DFT results

Compound	Symmetry	Case	Method	Remark	Result
TiNb3Al2C2	P3m1	N substituting for C (next to 6 Nb), 1 in 8	r²SCAN	-	density of electronic states g(E) within roughly 0.4 eV on either side of the Fermi level 0.356 states/eV per atom
Ga4Se3S	-	neutral selenium on the gallium site (site 4 of 4) in a sheet, cell size N_atoms = 32	PBE+D3	doubtful	conduction band minimum below the vacuum level 5.2 eV
Zr3CN	R3c	neutral C vacancy, 30-atom cell, from the pure elements	PET-OMAD-S (machine-learned potential)	-	defect formation energy 1.6 eV
AlOCl	Pmmn	sheet, 2 layers	PBE+D3(BJ)	-	VBM depth below vacuum 7.9 eV
rocksalt CsCl	-	(001) slab, film thickness 10.3 Å	PBEsol+D3(BJ)	-	conduction band minimum below the vacuum level 1.0 eV
rhombohedral GaAl3Sb4	R3m, No. 160	(11-20) slab, film thickness 4.4 Å	r2SCAN+D3(BJ)	-	theoretical energy gap 1.6 eV
monoclinic Mg4ZnCdO6	Cm, No. 8	-	LAK	doubtful	hole effective mass (harmonic mean over directions) 1.506 m_e
trigonal Cd3MgZn2Te6	P31m, No. 157	-	LDA	doubtful	highest zone-center phonon frequency of the computed cell 289.6 cm-1
R8 Ge	-	-	GGA-PBE	-	density of electronic states g(E) within roughly 0.4 eV on either side of the Fermi level 0.163 states/eV per atom
Hf2P2S	P-3m1	(11-20) surface, 3.8 Å film	revPBE	-	electron work function 4.4 eV
Ge2PBr	-	C substituting for P in a sheet, under +2% of biaxial strain in its plane, 1 in 8	GGA-PBE	doubtful	total spin moment per cell 0.279 μ_B; maximum site-projected spin moment 0.031 μ_B
WSSe	-	neutral Se vacancy in a sheet, 36-atom cell	HSE06@PBE	doubtful	conduction band minimum below the vacuum level 3.6 eV